First-principles data

We ran r2SCAN with HSE06 band edges on Co on Ca's site in SrCaO2 [I41/amd] (in the growth that favours it most) and found that its formation energy (charge -3, Fermi level at VBM) is 15.07 eV.
We ran r2SCAN with HSE06 band edges on a vacancy on the Na sublattice in NASICON-type NaSn2(PO4)3 [R-3c, rhombohedral] (in the growth environment that most promotes this defect) and found that its formation energy (charge 0, Fermi level at VBM) is 2.79 eV and its formation energy (charge -1, Fermi level at VBM) is 2.99 eV.
When S on Bi's site in BiScS3 [P21/m] (in the growth that favours it most) is calculated with r2SCAN+rVV10 with HSE06 band edges, the formation energy (charge +1, Fermi level at VBM) is 0.44 eV, the formation energy (charge 0, Fermi level at VBM) is 1.09 eV and the formation energy (charge -1, Fermi level at VBM) is 1.77 eV.
We ran r2SCAN with HSE06 band edges on an O self-interstitial in ilmenite-type calcium stannate (in the growth environment that most promotes this defect) (remark: further charges may be stable) and found that its formation energy (charge +3, Fermi level at VBM) is 0.58 eV, its formation energy (charge +2, Fermi level at VBM) is 0.97 eV, its formation energy (charge +1, Fermi level at VBM) is 1.33 eV, its formation energy (charge 0, Fermi level at VBM) is 2.54 eV, its formation energy (charge -1, Fermi level at VBM) is 5.77 eV and its formation energy (charge -2, Fermi level at VBM) is 9.10 eV.